DFT results

Calculations on CO2 adsorbed on the Al/Cu-terminated (001) surface of η2-CuAl, indexed with b < c < a with rev-vdW-DF2 yield a shortest O-Al distance (adsorbate O, surface Al) of 1.87 Å, a shortest C-Al distance (adsorbate C, surface Al) of 2.07 Å and a d(O–C) in the adsorbate of 1.30 Å.